Computed values

compound & case & functional & remark & preferred charge state for a Fermi level at the valence band top of amorphous Al$_2$O$_3$ [e] & most stable charge state when E$_F$ lies at the CBM of a-Al$_2$O$_3$ [e] \\
\hline
O-vacancy defect near the interface of an amorphous Al$_2$O$_3$ film on amorphous SiO$_2$ & distance from interface 1 into the amorphous SiO$_2$: 0.5 Å & HISS & one site in one model; shallow levels aren't counted; a lower state of another sort isn't counted & 2 & 0.00 \\